DFT results

otherwise H-covered Si(001)-2×1, reaction Sb(CH3)3(g) → Sb(CH3)2* + CH3* (dissociative adsorption) at neighbouring atoms of two dimers in one row (bare Si and bare Si), 2.36 nm² cell by transition-state theory on rev-vdW-DF2//r2SCAN+rVV10 (remark: r2SCAN+rVV10 missed its lab check on barriers) → log10 of the rate constant of crossing the barrier in s⁻¹ (from the adsorbed state, 400 °C) 3.8, log10 of the rate constant of crossing the barrier in s⁻¹ (from the adsorbed state, 600 °C) 5.8, log10 of the rate constant of crossing the barrier in s⁻¹ (from the adsorbed state, 800 °C) 7.1, log10 of the rate constant of crossing the barrier in s⁻¹ (from the adsorbed state, 1000 °C) 8.0
amorphous InGaZnO4 with 6.9 OH per nm², band of the O-H stretch of weakly hydrogen-bonded OH bonded to Ga (one mode per cell) at the reacting site after the step O-H* + AlMe3 → O-AlMe2* + CH4, 1.2 nm² cell by DFT-PBEsol (remark: not checked against measurements; one small patch, and a learned potential made the glass; the product may have lower forms; rough, from few k-points) → infrared intensity (per cell, summed over both in-plane directions) 280 km/mol
amorphous 3:1:2 indium-gallium-zinc oxide, H atom (neighbours In at 1.98 Å (which has 4 O), In at 2.08 Å (5 O); nearest O at 2.53 and 2.58 Å) at an O vacancy with one H 3.3 Å away (charge -1; as H on metal; the missing O was bonded to 3 In and 1 Zn; the metals nearest to the vacant site are In at 1.7 Å, In at 2.1 Å, In at 2.5 Å, In at 2.7 Å and Zn at 3.7 Å) by HSE06 on r2SCAN geometries (remark: such values missed their lab check, which had only other elements; a learned potential made the glass; it may ionize in a larger cell; metals trap two of the electrons, and in HSE06 such forms are almost never as stable as charge +1) → quadrupole coupling C_Q of ²H 0.038 MHz, field-gradient asymmetry η 0.11
PbZrO3 (space group Pbam), interstitial Mn by r2SCAN with HSE06 band edges (remark: a lower state may be missing) → zero phonon line (hole capture at charge +2) 2.51 eV, relaxation energy (hole capture at charge +2) 0.57 eV, mean phonon energy (hole capture at charge +2) 49 meV, classical barrier to nonradiative capture (hole capture at charge +2) 1.65 eV, emission width at 300 K (hole capture at charge +2) 0.46 eV
bare α-Al2O3 (0001) slab, recoil ejection of Al from the surface, kick 50° from the outward normal at a random open azimuth to the outermost Al, which has 3 Al-O bonds to the surface, 1.37 nm² cell at 0 K, single trajectory after a 24.06 eV recoil by r2SCAN molecular dynamics → force pulling the Al back (at 6.42 fs) -0.75 eV/Å, force pulling the Al back (at 11.98 fs) 3.33 eV/Å, force pulling the Al back (at 18.84 fs) 5.25 eV/Å, force pulling the Al back (at 26.41 fs) 2.72 eV/Å, force pulling the Al back (at 35.58 fs) 2.46 eV/Å, force pulling the Al back (at 45.47 fs) 1.78 eV/Å
α-cristobalite SiO2(101) slab with 4.9 single Si–OH groups per square nanometer of surface, reaction O-H* + SiF4 → O-SiF3* + HF (first ligand exchange), lateral cell size 1.63 nm² by r2SCAN+rVV10 (remark: charges from the smooth valence density) → Bader charge of the reacting Si atom at the transition state 3.30 e, Bader charge of the reacting F atom at the transition state -0.82 e
hafnium dioxide (space group Pca21, #29), Mg_{Hf} center, net spin moment: 1 μB for charge +1, 0 μB for charge 0, metastable defect configuration for charge 0 by DD-r2SCAN (remark: the same atoms are lower as another defect; the carrier changes its orbital on the way; such barriers missed their lab check, and real ones can be far lower) → Marcus capture barrier (hole capture at charge 0) 0.00 eV
baddeleyite (zirconium oxide), Sr_{Zr} center, net magnetization 1 μB (q = +1), 0 μB (q = 0) by DD-r2SCAN (remark: the same atoms are lower as another defect; the host also self-traps holes; such values missed their lab check) → vertical photoionization energy (hole release from charge +1) 2.62 eV
(010)-oriented β-Ga2O3 with a hydroxylated surface (terminal OH: 5.8 × 10¹⁴ cm⁻², bridging OH: 5.8 × 10¹⁴ cm⁻²), N atom (in C4H13N2OSn; bonded to 2 C and Sn) of the adsorbed product of the step O-Sn(NMe2)3* + H2O → O-Sn(NMe2)2(OH)* + HNMe2 (earlier: Sn(NMe2)4 binds at O-H and loses NMe2 as HNMe2), adsorbed at a surface density of 0.73 × 10¹⁴ per cm² by PBEsol ΔSCF on r2SCAN+rVV10 geometries (remark: not checked against measurements; the product may have lower forms) → core-level N 1s binding-energy shift (relative to N bonded to 2 C and Sn in gaseous Sn(NMe2)4) -0.32 eV
moly disilicide(10-11) surface (space group P6222, #180), C40 structure, 17.0 Å slab, relaxed in the 1×1 cell, a cut that shares one atomic plane's atoms between the two sides, with Si outermost on both sides, for the outermost Si atom by DFT-r2SCAN (remark: r2SCAN probably overstates the clean faces' magnetism; treated as a metal, though r2SCAN gives it a small gap) → outward displacement from the bulk site -0.11 Å, lateral displacement from the bulk site 0.56 Å, Bader charge -0.10 e, shortest Si-Si distance 2.38 Å
cleavage of the Si–O bond by H3PO4 in water for the Si(OH)F2-OSiH3 cluster model of SiO2, extra explicit waters: 6, etchant: 1 M, mechanism: associative by ωB97M-V/C-PCM//B3LYP-D4 (remark: this method missed its lab check; in ωB97M-V/SMD it lies below a neighboring minimum, so is no barrier from that side) → Gibbs energy of the second transition state relative to the separated reactants (H transfer, 25 °C) 68.1 kJ/mol, Gibbs energy of the third transition state relative to the separated reactants (Si-O breaks, 25 °C) 70.7 kJ/mol
hexagonal La2O3 (space group P-3m1), Co on La's site, net spin 4 μB at charge 0 and 3 μB at charge -1 by HISS (remark: the host also self-traps holes; from an extrapolated curve; such barriers missed their lab check, and real ones can be far lower) → classical capture barrier from the configuration-coordinate curves (hole capture at charge -1) 0.15 eV